{"compound": "SnSiO4", "space_group": "I-4", "system": "(100) surface, 5.3 Å film", "method": "MACE-MPA-0 (machine-learned potential)", "γ_surf [J m⁻²]": 0.57}
{"compound": "orthorhombic TiNiSi2", "space_group": "Pmn21", "system": "(100) surface plane, 5.7 Å film", "method": "revPBE", "remark": "doubtful: it includes the strain energy of another functional's geometry", "γ_surf [J m⁻²]": 1.24}